DFT results

Within DFT-r2SCAN, LaCo2AsN (Cmcm) is found to have a ρ_calc of 7.85 g/cm3, an E_hull (compound itself excluded from the hull) of 19 meV per atom, a cohesive energy of 4.95 eV atom⁻¹ and a total density of states (TDOS) at EF of 0.53 per eV per atom.
Within DFT-r2SCAN, BaBi2O6(0001) (P-31m) (remark: perhaps lowered by a distortion) is found to have a surface energy of 1.47 J/m^2.
Within DFT-r2SCAN, YSc5ZrC4Sb2HF (R3m) is found to have an enthalpy of formation of -1.13 eV atom⁻¹.
Within DFT-r2SCAN, RaNi2P4 (Immm) is found to have a ρ_calc of 6.16 g/cm3, an E_hull (compound itself excluded from the hull) of 6 meV per atom, a cohesive energy of 4.17 eV atom⁻¹ and a total density of states (TDOS) at EF of 0.29 per eV per atom.
Within DFT-r2SCAN, TaNi4Pb(100) (F-43m) is found to have a r2SCAN molecular adsorption energy of H2S of -0.73 eV.
Sc6RuSn2 (P-62m) was studied in DFT-r2SCAN, where its average volume per atom equals 22.5 A^3/atom.
NaBi7Cu7RuO8Se8 (Pm) was studied in DFT-r2SCAN, where its net magnetic moment μ equals 0.00 μB/atom.
RbNa2Al4Ti6N13 (P-3m1) was studied in r2SCAN+rVV10, where its net magnetic moment μ equals 0.00 μB/atom.